We ran MACE-MPA-0 (machine-learned potential) on monoclinic Cd<sub>3</sub>Pb<sub>3</sub>Se<sub>2</sub>Te<sub>4</sub> (Cm) (remark: without LO-TO splitting) and found that its highest zone-center phonon frequency is 168 cm-1.

We ran DFT (PBEsol) on tetragonal ordered NiGe<sub>0.25</sub>Si<sub>0.75</sub> (P4mm) (remark: without LO-TO splitting) and found that its highest zone-center phonon frequency is 389 cm-1.

We ran EAM (force field) on rhombohedral Ni<sub>3</sub>Cu<sub>4</sub> (R3m) (remark: without LO-TO splitting) and found that its highest zone-center phonon frequency is 299 cm-1.

When tetragonal BeAl<sub>2</sub>SiN<sub>4</sub> (I-42m) is calculated with PET-OMat-S (machine-learned potential) (remark: without LO-TO splitting), the highest zone-center phonon frequency is 790 cm-1.

When cubic Au<sub>2</sub>CoSn (Fm-3m) is calculated with MACE-MPA-0 (machine-learned potential) (remark: not the ground state; without LO-TO splitting), the highest zone-center phonon frequency is 122 cm-1.

We ran SevenNet-0 (machine-learned potential) on trigonal Co<sub>6</sub>PdGe<sub>4</sub> (P3m1) (remark: without LO-TO splitting) and found that its highest zone-center phonon frequency is 287 cm-1.

When tetragonal La<sub>12</sub>Pb<sub>3</sub>Al (P4/mmm) is calculated with DFT (PBEsol) (remark: without LO-TO splitting), the highest zone-center phonon frequency is 180 cm-1.

We ran DFT (PBEsol) on rhombohedral RaSnCl<sub>6</sub> (R-3) (remark: without LO-TO splitting) and found that its highest zone-center phonon frequency is 300 cm-1.

When rhombohedral Ba<sub>3</sub>PtPd<sub>8</sub> (R-3m) is calculated with DFT (PBEsol) (remark: without LO-TO splitting), the highest zone-center phonon frequency is 222 cm-1.

When tetragonal ordered Sn<sub>0.5</sub>Si<sub>0.5</sub>P (I-42d) is calculated with PET-MAD-S 1.6 (machine-learned potential) (remark: without LO-TO splitting), the highest zone-center phonon frequency is 484 cm-1.

When orthorhombic calcium bromide chloride (Cmmm) is calculated with rev-vdW-DF2 (remark: without LO-TO splitting), the highest zone-center phonon frequency is 236 cm-1.

When monoclinic C<sub>6</sub>H<sub>4</sub>BClF<sub>3</sub>PO<sub>2</sub> (C2/c) is calculated with rVV10 (remark: without LO-TO splitting), the highest zone-center phonon frequency is 3427 cm-1.

When cubic Ag<sub>3</sub>SeH (Pm-3m) is calculated with PET-MAD-S 1.6 (machine-learned potential) (remark: without LO-TO splitting), the highest zone-center phonon frequency is 500 cm-1.

We ran MACE-MPA-0 (machine-learned potential) on trigonal Li<sub>9</sub>Mg<sub>2</sub>ZnO<sub>3</sub> (P-3m1) (remark: without LO-TO splitting) and found that its highest zone-center phonon frequency is 487 cm-1.

We ran PET-OMat-S (machine-learned potential) on a sheet of WMoS3Se (+1% uniaxial strain in its plane, at right angles to a shortest lattice vector) (remark: without LO-TO splitting) and found that its highest zone-center phonon frequency is 428 cm-1.

We ran PET-OMat-S (machine-learned potential) on FeGa2Al6 (P-62m) (remark: without LO-TO splitting) and found that its highest zone-center phonon frequency is 312 cm-1.